| Formula | System | Theory | Remark | Result |
|---|---|---|---|---|
| ligand redistribution RhCl(PF₃)₂(g) + Si₂H₆(g) → RhH(PF₃)₂(g) + SiH₃SiH₂Cl(g) | - | PBE0-D3(BJ)//ωB97X-D3(BJ) | not checked against measurements | ΔH_rxn at 298 K 10.4 kJ mol⁻¹ |
| aqueous-phase reaction of H2O with GeH(GeH₃)₂-GeH₃ (Ge cluster model) that breaks the Ge-Ge bond | in neat water with 3 additional explicit waters, direct route without adduct formation | LC-ωPBE-D3(BJ)/SMD//B3LYP-D4 | this method missed its lab check; no saddle was found, so a constrained structure stands in for it | free-energy barrier from the infinitely separated reactants to the first TS at 25 °C (Ge–O bond formation, Ge–Ge bond rupture and H transfer) 190.7 kJ mol⁻¹ |
| RhCl adsorbed on Rh(111) with an N precoverage of 6.0 nm⁻² | surface cell area 1.01 nm² | RPBE//rev-vdW-DF2 | the same calculation in rev-vdW-DF2 missed its lab check on clean surfaces; the layer has a lower arrangement that the search missed | E_f [reference phases: Rh(s), HCl(g), H₂(g)] 0.60 eV; change in adsorbate binding energy from the clean surface (positive = weakened, negative = strengthened) 0.07 eV |
| wurtzite GaN with Sc on 25% of the cation sites | (0001) film at -3% biaxial strain, one quasi-random Ga36Sc12N48 cell, uniform polarization reversal through the layered hexagonal structure | DFT-PBEsol | not checked against measurements | polarization reversal barrier 532.6 meV per formula unit; ΔE(reversed − initial), same dopant site occupancy 1.0 meV per formula unit |
| La on Al's site in a stack of amorphous Al₂O₃ between Mo(110) electrodes | in the a-Al₂O₃ dielectric, 5.6 Å from the terminating plane of the electrode at interface 1, first shell of 4 O, density per area 8.9×10¹³ cm⁻² | DFT-HSE06 | one site in one model | number of electrons transferred from the defect to the electrode (Bader) -0.17; shortest bond distance from the La atom, to a neighboring O 2.3 Å; Bader charge on La 2.18 e |
| polar Pca2₁ phase of Hf₀.₅Zr₀.₅O₂ with 25 cat.% Ce | zero stress, single Hf₁₂Zr₁₂Ce₈O₆₄ SQS, homogeneous polarization switching via the tetragonal phase | DFT-r2SCAN | not checked against measurements | polarization reversal barrier 17.5 meV per formula unit; ΔE(reversed − initial), same dopant site occupancy -2.6 meV per formula unit; spontaneous polarization P_s (half the switched charge along c) 38.4 μC/cm² |
| hydroxylated α-Al₂O₃(0001) surface with 15.3 bridging OH groups per nm² | band of the O-H stretch of weakly hydrogen-bonded OH bonded to two Al (mixed with the O-H stretch of hydrogen-bonded OH bonded to two Al; one mode per cell) at the reacting site after the step O-H* + SiMe3Cl → O-SiMe3* + HCl, cell area 1.4 nm² | HSE06-D3(BJ) | not checked against measurements; the product may have lower forms | IR intensity per cell with the field normal to the surface 73 km/mol |
| otherwise chlorine-covered germanium (001)-(2×1) surface | reaction SiHCl3(g) → SiHCl2* + Cl* (dissociative adsorption) at the two atoms of one dimer (bare Ge and bare Ge), 2.56 nm² surface cell | r2SCAN+rVV10 | - | ΔZPE‡ (transition state minus adsorbed state) -0.01 eV; ΔZPE of the transition state relative to the separated reactants 0.01 eV; ZPE contribution to the adsorption energy of the precursor state before reaction 0.02 eV; ZPE(product) − ZPE(separated reactants) 0.02 eV |